Computed values

r2SCAN+U run on CuO24P6Sn2Ti3 (P1, No. 1) finished: average atomic basin volume of copper from Bader analysis = 9.3 Å^3, average atomic basin volume of titanium from Bader analysis = 6.8 Å^3, average atomic basin volume of tin from Bader analysis = 24.1 Å^3, average atomic basin volume of phosphorus from Bader analysis = 2.8 Å^3, average atomic basin volume of oxygen from Bader analysis = 15.5 Å^3
DFT (r2SCAN) run on B2Rh5Zn (Immm, No. 71) finished: interband ε_2 at 0.5 eV = 72, interband ε_2 at 0.75 eV = 59, interband ε_2 at 1 eV = 37, interband ε_2 at 1.25 eV = 31, interband ε_2 at 1.5 eV = 26, interband ε_2 at 2 eV = 24
DFT (r2SCAN) run on AgPdZn2 (P2/m, No. 10) finished: Pd–Zn nearest-neighbor distance = 2.61 Å, Ag–Zn nearest-neighbor distance = 2.68 Å
r2SCAN+rVV10 run on TlNdP2S7 (P21/c) finished: average volume per atom = 24.2 Å³ per atom